First-principles data

crystal & theory & excess energy over the quartz structure [kJ/mol per T] \\
\hline
SiO2 zeolite TON at 270 K and 1 bar & PBE-D3(BJ) & 7.45 \\